First-principles data

Compound	Space group	System	Theory	Remark	Surface energy referenced to the bulk and molecular H2 [J/m^2]
hexagonal diamond elemental silicon(10-11)	-	10.3 Å film, hydrogen-capped	PBEsol	-	0.324
Ge5Si(10-11)	P-62m, hexagonal	8.8 Å film, hydrogen-capped	PBEsol	-	0.371
Ge2Si(110)	Cmc21, orthorhombic	11.8 Å film, hydrogen-capped	PBEsol	-	0.328
SiSn	Pnnm	(001) surface, 10.6 Å film, hydrogen-capped	r2SCAN	-	0.304
ordered Sn0.5Ge0.25Si0.25(010)	P21/m, monoclinic	6.4 Å film, hydrogen-capped	r2SCAN	-	0.353
SnGe2	I41/amd	(001) surface, 13.5 Å film, hydrogen-capped	PBEsol	-	0.467
ordered Sn0.25Ge0.75(001)	Cmcm, orthorhombic	8.3 Å film, hydrogen-capped	r²SCAN+SOC	-	0.349
GeSi5(010)	P2/c, monoclinic	10.9 Å film, hydrogen-capped	r²SCAN+rVV10	doubtful: the cell's symmetry or starting geometry may have kept it from a lower structure	0.684